Relaxed structures from a DFT study of interstitial H near the interface of orthorhombic Hf0.5Zr0.5O2(100) on amorphous SiO2

They can include metastable forms and reference structures, such as a clean host or a free molecule. Learned potentials proposed many of the starting structures, and made any amorphous part.

A periodic cell (HHf50O348Si74Zr50, charge -1), relaxed in HSE06:
523
Lattice="11.3553 11.343 0 -11.2586 11.343 0 0 0 25.8547" pbc="T T T"
O -1.608 7.978 0.026
O -1.569 19.328 0.031
O -0.094 10.244 0.061
O -0.053 21.596 0.056
O 2.895 6 0.157
O -6.348 7.639 0.247
O 4.962 7.648 0.245
O -4.506 12.398 0.156
O 6.794 12.406 0.19
O 2.933 17.34 0.177
O 0.362 6.782 0.322
O -4.034 8.842 0.258
O 7.273 8.851 0.269
O -1.939 13.213 0.263
O 9.364 13.226 0.281
O 0.393 18.125 0.332
O -8.854 10.923 0.378
O 2.461 10.923 0.392
O -6.337 15.487 0.398
O 4.951 15.475 0.411
Zr -2.186 4.122 0.961
Hf 1.108 4.976 0.971
Zr -8.846 13.172 0.969
Zr 2.462 13.176 0.965
Zr -2.145 15.462 0.951
Hf 1.142 16.314 0.962
Hf -7.745 9.3 1.078
Hf 3.565 9.296 1.081
Zr -0.009 8.586 1.218
Zr 0.035 19.938 1.216
Zr 4.651 5.838 1.311
Zr -4.469 10.689 1.282
Zr 6.836 10.69 1.303
Zr 4.701 17.176 1.314
Hf -3.076 7.393 1.409
Hf -0.797 11.941 1.441
Hf 10.509 11.946 1.447
Hf -5.34 14.123 1.353
Hf 5.961 14.125 1.375
Hf -3.031 18.741 1.417
O -2.515 10.743 1.748
O -0.391 3.707 1.847
O 8.792 10.751 1.761
O -7.013 12.964 1.786
O 4.289 12.96 1.794
O -0.352 15.049 1.841
O -4.71 6.199 1.873
O 1.864 8.457 1.895
O -4.668 17.555 1.88
O 1.907 19.804 1.893
O 2.015 3.401 2.448
O -5.985 10.091 2.407
O 5.317 10.088 2.421
O -3.575 14.671 2.421
O 7.738 14.667 2.436
O 2.061 14.752 2.438
O 0.93 1.089 2.463
O 0.978 12.434 2.465
O -2.415 5.609 2.591
O -1.402 7.929 2.571
O -2.374 16.953 2.589
O -1.353 19.273 2.574
O 3.188 5.584 2.651
O -7.156 7.922 2.669
O 4.154 7.914 2.672
O -0.281 10.231 2.697
O -4.782 12.368 2.735
O 3.253 16.93 2.665
O -0.232 21.575 2.699
O 6.519 12.366 2.759
O 0.702 6.154 2.935
O 0.752 17.491 2.936
O -3.82 8.689 2.96
O 7.486 8.7 2.965
O -8.29 10.749 3.025
O 3.013 10.744 3.039
O -5.971 15.4 2.99
O 5.342 15.395 3.001
O -1.515 1.632 3.107
O -1.471 12.973 3.097
Zr 0.254 2.848 3.627
Zr 2.42 7.33 3.629
Zr -6.66 11.856 3.621
Zr 4.637 11.852 3.63
Zr 0.301 14.193 3.62
Zr 2.468 18.669 3.626
Zr -4.245 5.117 3.66
Zr -2.042 9.694 3.734
Zr 9.267 9.696 3.741
Zr -4.203 16.464 3.657
Hf 3.427 4.08 4.021
Hf -1.001 6.302 4.028
Hf -5.655 8.592 3.969
Hf 5.65 8.595 3.98
Hf -10.047 10.88 3.99
Hf 1.253 10.884 3.994
Hf -3.311 13.157 4.021
Hf 7.998 13.155 4.034
Hf 3.477 15.423 4.024
Hf -0.955 17.642 4.024
O -0.957 4.247 4.526
O -5.469 6.537 4.471
O 5.833 6.54 4.476
O 1.256 8.799 4.506
O -3.207 11.106 4.523
O 8.111 11.107 4.541
O -7.746 13.338 4.463
O 3.561 13.339 4.471
O -0.918 15.588 4.517
O 1.311 20.143 4.508
O 0.514 1.282 5.028
O -6.24 10.345 5.025
O 5.066 10.35 5.04
O 0.557 12.631 5.033
O -3.963 14.904 5.05
O 2.756 5.819 5.119
O -1.733 8.096 5.06
O 7.351 14.904 5.06
O 2.807 17.161 5.118
O -1.686 19.439 5.062
O 1.685 3.552 5.234
O -2.828 5.825 5.223
O 1.727 14.898 5.214
O -2.784 17.169 5.222
O -7.351 8.078 5.27
O 3.952 8.085 5.272
O -0.587 10.38 5.274
O -5.069 12.639 5.328
O -0.534 21.719 5.28
O 6.251 12.636 5.351
O 0.194 6.54 5.714
O -4.335 8.827 5.663
O 6.972 8.83 5.669
O -8.822 11.095 5.71
O 2.475 11.098 5.719
O -2.087 13.372 5.743
O -6.569 15.615 5.705
O 4.739 15.609 5.709
O 0.243 17.884 5.707
O 9.232 13.374 5.753
Zr -2.199 4.084 6.307
Zr 4.567 6.352 6.29
Zr 0.078 8.64 6.281
Zr -4.457 10.892 6.287
Zr 6.851 10.891 6.308
Zr -8.955 13.144 6.289
Zr 2.352 13.154 6.291
Zr -2.156 15.427 6.303
Zr 4.623 17.687 6.289
Zr 0.128 19.971 6.282
Hf -3.187 7.43 6.596
Hf -7.662 9.677 6.62
Hf 3.645 9.692 6.628
Hf -0.896 11.981 6.621
Hf 10.412 11.975 6.621
Hf -3.134 18.774 6.601
Hf 1.361 5.141 6.664
Hf -5.41 14.225 6.66
Hf 5.901 14.222 6.674
Hf 1.414 16.48 6.653
O -4.88 6.245 7.107
O 1.923 8.569 7.13
O -4.841 17.599 7.11
O 1.968 19.916 7.14
O -0.363 3.995 7.173
O -2.633 10.838 7.165
O 8.676 10.849 7.188
O -7.132 13.1 7.186
O 4.176 13.097 7.195
O -0.32 15.344 7.156
O 0.826 1.139 7.593
O -1.414 7.966 7.639
O -5.906 10.239 7.646
O 0.871 12.494 7.604
O -1.362 19.302 7.644
O 3.14 5.674 7.692
O 5.399 10.248 7.662
O -3.647 14.791 7.708
O 7.674 14.783 7.714
O 3.191 17.014 7.678
O -2.533 5.698 7.842
O -0.267 10.233 7.831
O -2.496 17.045 7.839
O -0.227 21.566 7.835
O 1.982 3.406 7.941
O -7.042 7.984 7.872
O 4.264 7.995 7.871
O 2.041 14.745 7.894
O -4.749 12.508 7.962
O 6.557 12.515 7.992
O 0.755 6.288 8.336
O -3.789 8.577 8.315
O 7.517 8.584 8.318
O 0.806 17.615 8.331
O -1.533 1.774 8.414
O -8.242 10.835 8.363
O 3.061 10.834 8.383
O -1.505 13.106 8.391
O -6.027 15.32 8.409
O 5.291 15.314 8.414
Zr -4.368 5.224 8.915
Zr 2.495 7.454 8.888
Zr -2.08 9.744 8.876
Zr 9.225 9.732 8.893
Zr 0.226 14.235 8.936
Zr -4.335 16.584 8.909
Zr 2.554 18.756 8.896
Zr 0.178 2.887 8.953
Zr -6.521 11.991 8.958
Zr 4.768 12.012 8.993
Hf -1.096 6.431 9.185
Hf -10.083 10.813 9.159
Hf 1.222 10.862 9.191
Hf -1.037 17.747 9.195
Hf -5.604 8.703 9.287
Hf 5.695 8.726 9.293
Hf -3.334 13.283 9.335
Hf 3.419 4.059 9.356
Hf 7.979 13.273 9.353
Hf 3.463 15.369 9.354
O -5.596 6.617 9.679
O 5.688 6.63 9.684
O 1.211 8.789 9.654
O 1.273 20.105 9.661
O -0.975 4.37 9.829
O -1.005 15.692 9.794
O -3.02 11.285 9.951
O 8.32 11.287 9.971
O -7.721 13.328 9.99
O 3.549 13.328 10.011
O 0.635 1.214 10.103
O 0.644 12.59 10.125
O -1.707 8.168 10.227
O -6.151 10.469 10.232
O 2.8 17.153 10.247
O -1.651 19.487 10.23
O 2.721 5.852 10.257
O 5.163 10.489 10.252
O -2.886 5.981 10.397
O -0.608 10.384 10.352
O -3.992 15.068 10.397
O 7.37 15.058 10.398
O -2.872 17.337 10.393
O -0.534 21.702 10.371
O 1.579 14.909 10.511
O 1.608 3.552 10.631
O -7.416 8.195 10.55
O 3.888 8.238 10.55
O -5.08 12.806 10.609
O 6.249 12.807 10.625
O -4.295 8.965 10.935
O 7.029 8.978 10.926
O 0.016 6.577 11.01
O 4.72 15.647 11.046
O -6.614 15.681 11.049
O 0.072 17.848 11.023
O -2.133 2.22 11.136
O -9.008 10.867 11.11
O 2.202 10.874 11.148
O -2.132 13.565 11.085
Zr 0.135 8.692 11.449
Zr 4.498 17.736 11.449
Zr 0.175 19.966 11.446
Zr -2.259 4.286 11.492
Zr 4.438 6.453 11.457
Zr -9.08 12.901 11.51
Zr -2.255 15.649 11.466
Hf -1.314 11.758 11.639
Zr 2.138 13.02 11.603
Zr -4.588 10.977 11.662
Zr 6.738 10.978 11.685
Hf 10.04 11.753 11.659
Hf -3.072 7.572 11.826
Hf -3.033 18.925 11.836
Hf 1.222 5.278 11.854
Hf 1.273 16.494 11.94
O -4.919 6.383 12.147
Hf -5.376 14.415 12.094
Hf 5.974 14.402 12.125
O 6.369 6.425 12.153
O 1.819 8.282 12.301
Hf -7.947 9.502 12.31
Hf 3.312 9.597 12.332
O 1.857 19.633 12.308
O -0.444 4 12.522
O -0.469 15.335 12.53
O 0.277 1.495 12.6
O -2.88 11.098 12.571
O 8.462 11.126 12.584
O 0.245 12.828 12.604
O 2.987 5.844 12.83
O 3.026 17.241 12.817
O -1.414 8.19 12.879
O -0.37 10.342 12.929
O 3.527 12.301 12.937
O -1.371 19.543 12.888
O -0.289 21.689 12.943
O -2.515 5.827 12.979
O -7.799 12.372 12.977
O 2.173 14.683 12.982
O -2.499 17.179 12.98
O -6.147 10.423 13.074
O 5.178 10.397 13.091
O -5.186 12.639 13.12
O 6.152 12.606 13.12
O -6.674 7.761 13.174
O 4.602 7.765 13.199
O -3.854 15.208 13.213
O 7.55 15.165 13.221
O 1.884 3.295 13.289
Si 0.277 2.875 13.415
O -4.011 8.296 13.519
O 7.284 8.328 13.521
Si -0.44 14.012 13.471
Si -5.191 7.248 13.559
Si 6.097 7.285 13.57
O -6.735 14.795 13.572
O 4.702 14.778 13.611
H -1.845 13.583 13.657
O 0.787 5.873 13.773
Si -6.473 11.877 13.774
Si 4.848 11.865 13.773
O 0.834 17.196 13.804
Si -0.993 9.297 14.01
Si -0.912 20.64 14.017
Si -3.473 5.175 14.136
Si -3.463 16.538 14.135
O -8.571 9.862 14.187
O 2.688 9.895 14.213
Si 3.219 14.85 14.243
Si 2.261 6.157 14.321
Si 2.316 17.465 14.331
Si 3.161 3.542 14.387
O -4.799 6.036 14.605
O -4.77 17.417 14.619
O 0.282 8.768 14.831
O 0.366 20.089 14.821
O -0.284 2.666 14.866
O 0.218 14.121 14.912
O -2.131 9.611 15.119
O 9.222 9.607 15.138
O 2.969 16.209 15.102
O 2.887 4.923 15.17
O 2.499 7.468 15.208
Si 1.85 8.959 15.206
O 2.576 18.781 15.211
Si 1.939 20.274 15.179
O -6.496 12.028 15.401
O 4.834 12.037 15.398
O 2.94 13.705 15.374
O -2.595 5.011 15.48
O -8.371 13.739 15.5
O -2.569 16.344 15.471
O -10.906 11.641 16.002
O 0.477 11.678 16.026
Si -0.263 1.768 16.205
Si 0.006 13.205 16.214
Si 4.146 13.217 16.314
Si -7.13 13.189 16.368
O -1.792 7.377 16.462
O -1.593 13.113 16.512
O 5.106 14.523 16.523
O -1.72 18.694 16.452
Si -2.114 8.964 16.617
O 9.543 12.923 16.616
O -6.137 14.474 16.55
Si -2.015 20.283 16.626
Si -1.902 5.79 16.729
O 1.748 9.548 16.737
Si -1.834 17.106 16.713
O 1.854 20.899 16.693
O -0.441 16.344 17.037
O -0.511 5.034 17.077
Si 0.525 10.518 17.172
Si 0.619 21.833 17.153
O 0.522 2.644 17.313
O 7.532 14.43 17.336
O 7.821 9.146 17.425
O -3.542 9.153 17.416
O -0.893 9.725 17.381
O 0.728 14.019 17.407
O -3.705 14.368 17.362
O -0.779 21.016 17.4
Si 6.066 14.939 17.745
O 3.695 12.787 17.827
Si -2.43 13.524 17.825
Si -5.164 14.881 17.774
O -7.566 12.755 17.875
Si 8.73 13.522 17.871
Si -0.237 3.82 18.127
O -2.697 5.589 18.104
Si -0.115 15.188 18.14
O -2.604 16.906 18.106
O -5.125 16.457 18.167
O 6.125 16.514 18.152
O -10.404 11.31 18.513
O 0.763 11.356 18.543
O -2.929 12.207 18.601
O -1.587 3.108 18.708
O 8.111 12.301 18.712
O -1.451 14.452 18.727
Si -4.248 8.926 18.887
Si 7.113 8.911 18.891
Si -3.99 5.825 19.002
O 5.576 14.104 19.037
Si -3.894 17.141 19.01
O -5.655 14.045 19.066
O -5.86 9.055 19.192
O 5.503 9.066 19.183
O -4.004 7.396 19.298
O 7.329 7.372 19.282
Si -6.987 13.178 19.346
Si 4.257 13.214 19.304
O 0.655 4.314 19.352
O 0.733 15.75 19.358
O 1.319 6.865 19.692
O 1.362 18.29 19.73
O 7.84 9.947 19.899
O -3.553 9.99 19.883
O 0.622 9.338 20.018
Si 0.31 10.902 20.023
Si -2.77 11.393 19.98
Si 8.514 11.407 19.989
Si 0.384 22.311 19.985
O 10.093 11.292 20.07
O -6.574 11.849 20.135
O 4.688 11.891 20.103
O 0.595 20.737 20.127
O -1.241 11.107 20.299
O -3.857 5.077 20.419
Si 1.17 5.411 20.386
O 3.127 8.69 20.415
O -7.923 14 20.398
O 3.314 14.029 20.364
O -3.766 16.418 20.442
Si 1.243 16.825 20.404
O -8.218 8.776 20.465
Si 1.591 8.204 20.562
Si -6.609 8.803 20.631
Si 4.728 8.802 20.605
Si 1.608 19.616 20.622
O 2.629 5.062 20.944
O 2.708 16.468 20.942
O 1.071 11.727 21.163
O -10.255 11.801 21.151
O -3.312 12.309 21.174
O -6.164 15.727 21.223
O 5.135 15.659 21.246
O 8.058 12.19 21.3
Si 3.593 3.895 21.446
O -6.121 7.447 21.372
O 5.246 7.471 21.368
Si 3.609 15.242 21.432
O 0.192 5.525 21.675
O -6.205 9.942 21.715
O 5.085 9.97 21.672
Si -6.565 11.503 21.72
Si 4.727 11.532 21.685
Si -4.66 15.98 21.711
Si 6.639 15.952 21.699
O 0.257 16.899 21.689
O 1.079 7.94 22.081
O 1.128 19.314 22.142
O 7.319 14.602 22.245
O -4.034 14.621 22.288
O -7.987 11.746 22.389
O 3.325 11.768 22.394
Si -4.016 13.022 22.407
Si 7.297 13.008 22.427
O -5.506 12.415 22.526
O 5.79 12.442 22.49
Si -9.556 11.995 22.579
Si 1.751 11.968 22.589
O -4.801 5.763 22.834
Si 0.47 6.629 22.836
O -4.735 17.131 22.848
Si -5.835 7.011 22.908
Si 5.492 7.039 22.909
Si 0.515 17.989 22.864
O 3.396 3.648 23.041
O 3.379 14.992 23.021
O 1.412 2.13 23.17
O 1.423 13.44 23.174
O 4.114 6.693 23.658
O -0.882 6.773 23.699
O -10.077 10.923 23.687
O 1.253 10.89 23.701
O 4.153 18.005 23.676
O -0.849 18.125 23.708
O -5.128 8.205 23.766
O 6.188 8.236 23.77
O -3.169 12.731 23.762
O 8.108 12.739 23.803
O 1.642 6.231 23.855
O 1.676 17.568 23.883
Si 2.533 14.177 24.142
Si 2.523 2.845 24.153
Si 2.852 6.95 24.675
Si 2.896 18.283 24.69
O -7.944 13.073 24.989
O 3.345 13.077 24.981
O 2.691 8.474 25.178
O 2.738 19.811 25.18
Si -1.097 6.441 25.289
Si -5.419 8.666 25.269
Si 5.891 8.682 25.277
Si -10.164 11.094 25.276
Si 1.154 11.082 25.285
Si -3.317 13.234 25.271
Si 7.977 13.246 25.303
Si -1.063 17.79 25.296
O 1.882 3.576 25.506
O -0.609 4.8 25.547
O 1.904 14.916 25.497
O -0.574 16.146 25.54
O -6.088 10.092 25.649
O -3.801 14.735 25.636
O 5.221 10.104 25.663
O 7.495 14.747 25.662
O 0.592 1.215 25.796
O -2.648 5.893 25.832
O 0.645 12.547 25.797
O -2.611 17.241 25.838
